Computed values

Within r²SCAN+rVV10, KMgInI4 (space group P21/m) is found to have a nearest-neighbour bond length d(Mg–I) of 2.71 angstrom, a nearest-neighbour bond length d(In–I) of 3.46 angstrom and a nearest-neighbour bond length d(K–I) of 3.48 angstrom.
trigonal Cs3RbCo2Br8 (space group P-3m1, trigonal) was studied in r²SCAN+U+rVV10, where its nearest-neighbour bond length d(Co–Br) equals 2.36 angstrom, its nearest-neighbour bond length d(Rb–Br) equals 3.17 angstrom and its nearest-neighbour bond length d(Cs–Br) equals 3.43 angstrom.
monoclinic Tl3PmEr2Se6 (space group C2/m, monoclinic) was studied in r²SCAN+rVV10, where its nearest-neighbour bond length d(Er–Se) equals 2.84 angstrom, its nearest-neighbour bond length d(Pm–Se) equals 2.92 angstrom and its nearest-neighbour bond length d(Tl–Se) equals 3.25 angstrom.
Within r²SCAN, orthorhombic Gd2HfS5 (space group Pnma, orthorhombic) is found to have a nearest-neighbour bond length d(Hf–S) of 2.52 angstrom and a nearest-neighbour bond length d(Gd–S) of 2.83 angstrom.
Within r²SCAN, monoclinic YSc (space group Cm, monoclinic) is found to have a nearest-neighbour bond length d(Y–Sc) of 3.28 angstrom and a shortest Sc–Sc distance of 3.29 angstrom.
Within r²SCAN+rVV10, triclinic C12H12BiBr3N2 (space group P-1, triclinic) is found to have a nearest-neighbour bond length d(H–C) of 1.08 angstrom, a nearest-neighbour bond length d(N–C) of 1.34 angstrom, a shortest C–C distance of 1.38 angstrom, a nearest-neighbour bond length d(N–Bi) of 2.52 angstrom, a nearest-neighbour bond length d(Bi–Br) of 2.70 angstrom and a nearest-neighbour bond length d(H–Br) of 2.90 angstrom.
orthorhombic KCuPdO2 (space group Imma, orthorhombic) was studied in r²SCAN, where its nearest-neighbour bond length d(Cu–O) equals 1.80 angstrom, its nearest-neighbour bond length d(Pd–O) equals 2.04 angstrom and its nearest-neighbour bond length d(K–O) equals 2.54 angstrom.
monoclinic Ca2N2S (space group C2/c, monoclinic) was studied in r²SCAN, where its shortest N–N distance equals 1.25 angstrom, its nearest-neighbour bond length d(Ca–N) equals 2.31 angstrom and its nearest-neighbour bond length d(Ca–S) equals 2.79 angstrom.